Calculations on a full inhibitor layer of imidazole (bound by imidazole + OH* → C3H3N2* + H2O) on amorphous HfO2 with 6.7 OH per nm² (1.19 nm² cell, 3.3 molecules per nm²) with rev-vdW-DF2//r²SCAN+rVV10 (remark: r2SCAN+rVV10 missed its lab check on layers' densities and losses; one patch of a glass that a learned potential made; the full layer is unfavourable at 200 °C and 100 Pa) yield a mean ΔE_r per molecule of 0.29 eV and a reaction energy of putting back the most weakly held molecule of 0.52 eV.
With r²SCAN+rVV10, we obtain for a full inhibitor layer of benzaldehyde (bound by benzaldehyde → C7H5O* + ½ H2) on bare Cu(111) (1.48 nm² cell, 4.7 molecules per nm²) (remark: this method missed its lab check on layers' densities and losses; the full layer is unfavourable at 200 °C and 100 Pa; this layer may not form) a mean ΔE_r per molecule of -0.37 eV and a reaction energy of putting back the most weakly held molecule of -0.16 eV.
Calculations on a full inhibitor layer of phenylphosphonic acid (bound by PhPO3H2 → PC6H6O3* + ½ H2) on Ru(0001) (clean surface) (1.57 nm² periodic slab, molecular surface concentration 1.9 nm⁻²) with optB88-vdW//r²SCAN+rVV10 (remark: r2SCAN+rVV10 missed its lab check on layers' densities and losses) yield a mean ΔE_r per molecule of -3.66 eV and a reaction energy of putting back the most weakly held molecule of -3.62 eV.
Calculations on a full inhibitor layer of butanethiol (bound by BuSH + OH* → C4H9S* + H2O) on a-SiO2 slab with 4.1 surface OH per nm² (1.45 nm² periodic slab, molecular surface concentration 3.4 nm⁻²) with rev-vdW-DF2//r²SCAN+rVV10 (remark: r2SCAN+rVV10 missed its lab check on layers' densities and losses; one patch of a glass that a learned potential made; the full layer is unfavourable at 200 °C and 100 Pa; the slab has a lower form; this layer may not form) yield a mean ΔE_r per molecule of 0.32 eV and a reaction energy of putting back the most weakly held molecule of 0.64 eV.
Calculations on a full inhibitor layer of 1-octanethiol (bound by OctSH + OH* → C8H17S* + H2O) on a-Al2O3 slab with 7.2 surface OH per nm² (1.11 nm² periodic slab, molecular surface concentration 4.5 nm⁻²) with ωB97M-V//r²SCAN+rVV10 (remark: r2SCAN+rVV10 missed its lab check on layers' densities and losses; one patch of a glass that a learned potential made; the full layer is unfavourable at 200 °C and 100 Pa; the slab has a lower form) yield a mean ΔE_r per molecule of -0.20 eV and a reaction energy of putting back the most weakly held molecule of 0.13 eV.